Calculated properties

Within r2SCAN+rVV10, monoclinic magnesium wolframate in C2/c is found to have a wavenumber of the lowest-lying optical phonon at the Brillouin zone centre (negative if imaginary) of 88.83 cm^-1.
rhombohedral Ge2 La2 Se1 in R-3m (shear strain of +1.5% between the [0001] and [11-20] directions) was studied in PET-OMat-S (machine-learned potential), where its wavenumber of the lowest-lying optical phonon at the Brillouin zone centre (negative if imaginary) equals 83.39 cm^-1.
Within PBEsol, orthorhombic Ag1 Au6 Li1 in Cmmm is found to have a wavenumber of the lowest-lying optical phonon at the Brillouin zone centre (negative if imaginary) of 54.28 cm^-1.
orthorhombic Al1 Ga2 Sb3 in C222<sub>1</sub> was studied in r2SCAN, where its wavenumber of the lowest-lying optical phonon at the Brillouin zone centre (negative if imaginary) equals 57.69 cm^-1, its mean κ<sub>lat</sub> (T = 300 K) equals 37.74 W/(m K) and its average κ<sub>L</sub> at 300 K (isotopically pure) equals 38.46 W/(m K).
Within PBEsol, monoclinic Ag1 Ga1 O8 Se2 in C2/m is found to have a wavenumber of the lowest-lying optical phonon at the Brillouin zone centre (negative if imaginary) of 38.29 cm^-1.
monoclinic Ag2 Ni1 O4 Pd1 in P2/m (+1% biaxial strain parallel to (001)) was studied in PBEsol, where its wavenumber of the lowest-lying optical phonon at the Brillouin zone centre (negative if imaginary) equals 37.33 cm^-1.
Within HSE06, monoclinic Al3 As1 In1 Sb3 in Cm ((001) plane strained biaxially by +3%, remaining dimensions unchanged) is found to have a wavenumber of the lowest-lying optical phonon at the Brillouin zone centre (negative if imaginary) of 48.80 cm^-1.
hexagonal-diamond germanium (uniaxially strained by -1% along [1-100]) was studied in Tersoff (force field), where its wavenumber of the lowest-lying optical phonon at the Brillouin zone centre (negative if imaginary) equals 111.4 cm^-1.
hexagonal Bi1 Li1 Sr1 in P-6m2 was studied in HSE06, where its wavenumber of the lowest-lying optical phonon at the Brillouin zone centre (negative if imaginary) equals 76.98 cm^-1.
Within r2SCAN, tetragonal Hg1 Ta5 in P4/mmm is found to have a wavenumber of the lowest-lying optical phonon at the Brillouin zone centre (negative if imaginary) of 43.32 cm^-1.
tetragonal Cu1 Ni2 Sn1 in I4/mmm (+1% biaxial strain parallel to (001)) was studied in r2SCAN, where its wavenumber of the lowest-lying optical phonon at the Brillouin zone centre (negative if imaginary) equals 149.6 cm^-1.
orthorhombic Ca2 Cd1 Ni2 in Immm was studied in LDA, where its wavenumber of the lowest-lying optical phonon at the Brillouin zone centre (negative if imaginary) equals 104.0 cm^-1.
tetragonal Bi1 Nb1 Ti1 V1 in I4/mmm ((100) plane strained biaxially by +1%, remaining dimensions unchanged) was studied in PBEsol, where its wavenumber of the lowest-lying optical phonon at the Brillouin zone centre (negative if imaginary) equals 69.97 cm^-1.
Within PBEsol0, trigonal F6 Ga1 In1 Mn1 in P312 (-1.5% biaxial strain parallel to (0001)) is found to have a wavenumber of the lowest-lying optical phonon at the Brillouin zone centre (negative if imaginary) of 52.85 cm^-1.
tetragonal Al1 Mo1 Zn2 in P4/mmm was studied in LDA, where its wavenumber of the lowest-lying optical phonon at the Brillouin zone centre (negative if imaginary) equals 166.7 cm^-1.
orthorhombic Ba1 Br1 Se1 in Immm (uniaxially strained by -4.5% along [010]) was studied in r2SCAN, where its wavenumber of the lowest-lying optical phonon at the Brillouin zone centre (negative if imaginary) equals 42.36 cm^-1, its mean clamped-ion dielectric constant equals 3.712 and its zero-frequency electronic refractive index (directional average) equals 1.927.